Simulation summary

amorphous Ga-Zn oxide (Ga:Zn = 5:1), Ga atom (bonded to 4 O; 2.89 Å from the defect) at interstitial H (charge -1; as a hydroxyl; nearest metals Ga at 2.4 Å, Ga at 2.5 Å, Ga at 2.5 Å, Ga at 2.7 Å and Ga at 2.9 Å) by HSE06 on r²SCAN geometries (remark: such values missed their lab check; a learned potential made the glass; metals trap two of the electrons; includes a lasting rearrangement of the glass) -> ⁷¹Ga quadrupolar coupling constant C_Q 12.7 MHz